Simulation summary

Sn₂YMg [I4/mmm]; PET-OMat-S (machine-learned potential); ΔH_f: -0.45 eV atom⁻¹
GeSiCSn [P3m1]; optB88-vdW (remark: doubtful: it includes the strain energy of another functional's geometry); ΔH_f: 0.38 eV atom⁻¹
ZrSn2Te6 [P-31m]; BEEF-vdW (remark: doubtful: it relaxed to a cell whose proportions differ from the given one's by over 8%); ΔH_f: -0.29 eV atom⁻¹
Rh₄Nb₄SbAs₃ [P4̄3m]; MACE-MPA-0 (machine-learned potential); ΔH_f: -0.34 eV atom⁻¹
VTi₂WC₄ [Pmm2]; LAK (remark: doubtful: it includes the strain energy of another functional's geometry); ΔH_f: -0.10 eV atom⁻¹
SnMnCd [P4/nmm]; rev-vdW-DF2 (remark: not the ground state; doubtful: it includes the strain energy of another functional's geometry); ΔH_f: 0.16 eV atom⁻¹
PtPdK₄S₄ [Cm]; N12; ΔH_f: -0.81 eV atom⁻¹
Sr2AuCu [R3m]; MACE-MPA-0 (machine-learned potential); ΔH_f: -0.41 eV atom⁻¹
Ru₂Lu [Fd3̄m]; rMS-RPBEl; ΔH_f: -0.30 eV atom⁻¹
A15 AuTi₃; r2SCAN; ΔH_f: -0.40 eV atom⁻¹
AgCu8 [I4/mmm]; HSE06; ΔH_f: 0.03 eV atom⁻¹
Y3Ag3ZrTe8 [R-3m]; rMS-RPBEl; ΔH_f: -0.87 eV atom⁻¹
Nb3Fe3Ni3InGa2 [Imm2]; r2SCAN; ΔH_f: -0.17 eV atom⁻¹
Al₂GaN₂Sb [P2₁]; PBEsol; ΔH_f: -0.56 eV atom⁻¹
Cd₂Sn₂As₂BiSb [C2]; PET-MAD-S 1.6 (machine-learned potential); ΔH_f: -0.08 eV atom⁻¹
ScPt2Ag [P4/mmm]; r2SCAN+SOC; ΔH_f: -0.78 eV atom⁻¹
ordered ZnS₀.₂Se₀.₈ [R3m]; LDA; ΔH_f: -0.63 eV atom⁻¹
PtAu2Zn3 [P4/mmm]; HSE06; ΔH_f: -0.39 eV atom⁻¹
Co₃CdO₄ [P4̄m2]; r2SCAN (remark: not the ground state); ΔH_f: -1.07 eV atom⁻¹
PbHg₃S₃Te [Pmn2₁]; r2SCAN; ΔH_f: -0.28 eV atom⁻¹
NbKTe₂ [P6₃/mmc]; LDA (remark: doubtful: it includes the strain energy of another functional's geometry); ΔH_f: -0.69 eV atom⁻¹
Mg₂Mn₃STe₄ [R3m]; HSE06 (remark: not the ground state); ΔH_f: -0.90 eV atom⁻¹
Ag₂SrP [I4̄m2]; LDA (remark: doubtful: it includes the strain energy of another functional's geometry); ΔH_f: -0.39 eV atom⁻¹
MgFe2SiP [I4mm]; vdW-DF2; ΔH_f: -0.30 eV atom⁻¹
Zn₄NiLa [P6̄m2]; PBEsol; ΔH_f: -0.33 eV atom⁻¹
Nb₃Si₂ [P4/mbm]; HSE06; ΔH_f: -0.78 eV atom⁻¹
Ti₂TaC₂N [P3m1]; vdW-DF3-opt2; ΔH_f: -1.19 eV atom⁻¹
V₅Ge [Cmmm]; r2SCAN; ΔH_f: -0.22 eV atom⁻¹
Al₃RhTi₂ [P3m1]; MS0; ΔH_f: -0.37 eV atom⁻¹
Ag₃Mg₂Sr [P6/mmm]; PBEsol; ΔH_f: -0.21 eV atom⁻¹
Bi₂GaAu₃ [I4/mmm]; SevenNet-0 (machine-learned potential); ΔH_f: -0.01 eV atom⁻¹
In₄C₂SSe [I4̄]; PBEsol; ΔH_f: 0.17 eV atom⁻¹